First-principles data

Formula, Symmetry, Case, Method, Remark, Result
Co6PtNi2Al3, #2, "palladium replacing nickel, 1 in 4", PBEsol, -, average DOS within approximately ±0.4 eV of the Fermi level 1.115 states/eV per atom; spin polarisation in the vicinity of the Fermi level -54.04 %; net magnetic moment of the simulation cell (spin only) 16.62 Bohr magnetons; highest spin moment of any atom 1.353 Bohr magnetons
δ-strontium metasilicate, -, "hydrogen replacing oxygen (site 7 of 9), 1 in 18", r²SCAN, -, ΔE_sub 7.3 eV
SnGe11, #6, -, r²SCAN, -, average DOS within approximately ±0.4 eV of the Fermi level 0.038 states/eV per atom
TaPt3Ni, #15, "(001) surface plane, 6.7 Å film", SevenNet-0 (machine-learned potential), -, surface energy σ 1.6 J m-2
Cs2ZnSnTe4, #121, "germanium replacing tin, 1 in 4", DD-PBE0, -, calculated widest DOS gap near the Fermi level EF 1.833 eV; calculated HOMO-LUMO gap 1.833 eV
VMoIr6, #187, "copper replacing iridium (site 2 of 2), 5.56% Cu", r²SCAN, -, lattice parameter a 5.450 Å; lattice parameter c 4.355 Å; average nearest-neighbor distance at the 12-coordinate dopant site 2.705 Å; per-atom volume change ΔV/V0 -0.519 %
α-silicon nitride, -, "gold replacing silicon (site 2 of 2), 1 in 12", rVV10, doubtful: it includes the strain energy of another functional's geometry, ΔE_sub 9.5 eV
SnReS4, #51, "isolated sheet, 2 layers", r2SCAN+rVV10, -, mean nearest-neighbour (NN) spacing 2.301 Å; vertical height h between the lowest and highest atoms 17.46 Å; average layer-to-layer distance 8.129 Å
CaCu3SiGe3O12, R-3, -, PBEsol, -, compression modulus 227 GPa
VP2O7, #1, "neutral vanadium on the phosphorus site, 40-atom cell, from the pure elements", LDA, doubtful: it includes the strain energy of another functional's geometry, energy of formation -0.6 eV
YFe2GeP, I4mm, "(100) surface, 7.7 Å film", PBEsol, -, electron work function 4.3 eV
MgNb2Ir2, #127, "(100) surface plane, 11.5 Å film", r2SCAN+SOC, -, electron work function 4.1 eV
Mn2PtNi9, #164, "(0001) surface plane, 18.4 Å film", PBEsol, -, total magnetic moment per atom 1.0 μ_B/atom
B11 TiCu, -, -, optPBE-vdW, -, average DOS within approximately ±0.4 eV of the Fermi level 0.619 states/eV per atom
iridium dioxide, #205, "chlorine replacing oxygen, 1 in 16", r²SCAN, -, ΔE_sub 3.1 eV
Zr6MnIn2, #189, -, LDA, -, average DOS within approximately ±0.4 eV of the Fermi level 1.077 states/eV per atom
Cs2AgNbS4, #2, "lead replacing silver, 1 in 4", PBEsol, -, net magnetic moment of the simulation cell (spin only) 1 Bohr magnetons; highest spin moment of any atom 0.192 Bohr magnetons
Y3PtNi8, #8, "neutral yttrium on the nickel site (site 3 of 4), 36-atom cell, from the pure elements", r²SCAN, -, energy of formation 1.5 eV
FrZnI3, #36, "(110) surface plane, 14.5 Å film", HSEsol, -, IP 6.3 eV
V3Fe, #223, "chromium replacing iron, 1 in 8", PBEsol, -, average DOS within approximately ±0.4 eV of the Fermi level 0.888 states/eV per atom
UIrSi3, #107, "(100) surface plane, 4.1 Å film", LDA, -, total magnetic moment per atom 0.4 μ_B/atom
Hf2Cr3Al, #166, "germanium replacing aluminum, 1 in 4", PBEsol+DMFT, -, largest screened d-shell local moment in the paramagnetic phase 0.299 Bohr magnetons; largest instantaneous d-shell magnetic moment 2.014 Bohr magnetons
Pt2Ag5, C2/m, "(001) surface, 12.4 Å film", PBEsol, -, electron work function 4.3 eV
CaRu2O6, #162, "(11-20) surface plane, 7.8 Å film", r²SCAN, -, surface energy σ 0.9 J m-2
monoclinic double perovskite Sr2InNbO6, -, "(010) surface plane, 5.8 Å film", HISS, -, calculated band gap 5.0 eV
Ti4Mn3Pd, #123, -, r²SCAN, -, average DOS within approximately ±0.4 eV of the Fermi level 0.617 states/eV per atom; spin polarisation in the vicinity of the Fermi level -51.72 %; highest spin moment of any atom 1.395 Bohr magnetons
Ta8Pt, #139, -, PET-OMat-S (machine-learned potential), -, "C44 63.13 GPa; polycrystalline Poisson's ratio ν (Hill average) 0.369; speed of sound (longitudinal, polycrystalline) 4.039 km/s; shear sound speed (polycrystalline) 1.841 km/s; elastic Debye temperature θD 236.4 K"
zinc metasilicate, #160, -, evGW@r2SCAN, -, calculated widest DOS gap near the Fermi level EF 5.269 eV; calculated HOMO-LUMO gap 5.269 eV
CdZnTe2, Cm, -, r²SCAN, -, directionally averaged hole effective mass (harmonic mean) 0.285 m₀
CsNi2F6, I41/amd, "neutral F vacancy, 36-atom cell", r2SCAN+rVV10, -, average DOS within approximately ±0.4 eV of the Fermi level 0.254 states/eV per atom; spin polarisation in the vicinity of the Fermi level 34.21 %; net magnetic moment of the simulation cell (spin only) 13 Bohr magnetons; highest spin moment of any atom 1.533 Bohr magnetons
Sc4RuInGa2, #166, -, r²SCAN, -, lattice parameter a 4.752 Å; lattice parameter c 23.17 Å
Ti5Pd3, #123, "neutral palladium on the titanium site (site 3 of 3), 32-atom cell", PBEsol, -, average DOS within approximately ±0.4 eV of the Fermi level 1.051 states/eV per atom